DFT results

crystal, symmetry, system, method, remark, E_vac − E_VBM [eV]
HgBe2Te3 (100), No. 44, -, r²SCAN+rVV10, -, 5.44
TeS (10-10), No. 154, -, r²SCAN+rVV10, -, 5.19
BaSb2Te4 (10-1), No. 12, -, r²SCAN+rVV10, -, 5.24
Sm2O2(CO3), No. 15, (31-2) surface plane, r²SCAN, 4f levels left out, 5.82
Sr3As2O6 (01-12), No. 167, -, r²SCAN, -, 5.44
Bi2Sn2O7, Cc, (010) surface, r²SCAN, -, 6.20
AgZn23O24 (101), No. 12, -, r²SCAN, -, 5.05
Sr2Al2S5 (100), No. 92, -, r²SCAN, -, 5.56
Rb2Ga2Se3 (10-1), No. 12, -, r²SCAN+rVV10, -, 4.12
HfGeO4 (100), No. 109, -, r²SCAN, -, 7.72
YAgS2 (0001), No. 166, -, r²SCAN, -, 5.32
α-quartz GeO2 (0001), No. 152, -, r²SCAN, -, 8.70
Zn4PS2Cl (101), No. 121, -, r²SCAN, -, 6.13
BaZr4N6 (100), No. 13, -, r²SCAN, -, 1.47
Li3Ga6N7 (0001), No. 166, -, r²SCAN, -, 3.87
YPdSb (210), No. 62, -, r²SCAN+rVV10, -, 3.92